First-principles data

triclinic Y₃CuO₆ (P-1), Cl_O center, site 2i at 0.15 0.29 0.39; r²SCAN with HSE06 band edges; zero phonon line (hole capture at charge 0) 1.35 eV; relaxation energy (hole capture at charge 0) 0.61 eV; mean phonon energy (hole capture at charge 0) 55 meV; lower bound on the Huang Rhys factor (hole capture at charge 0) 11.1; classical barrier to nonradiative capture (hole capture at charge 0) 0.23 eV; emission peak if radiative (hole capture at charge 0) 0.75 eV
tetragonal SrWO₄ (P4/nbm), Cl_O center; r²SCAN with HSE06 band edges (remark: further charges may be stable); zero phonon line (hole capture at charge 0) 3.52 eV; relaxation energy (hole capture at charge 0) 0.78 eV; mean phonon energy (hole capture at charge 0) 71 meV; lower bound on the Huang Rhys factor (hole capture at charge 0) 10.9; classical barrier to nonradiative capture (hole capture at charge 0) 2.41 eV; emission peak if radiative (hole capture at charge 0) 2.74 eV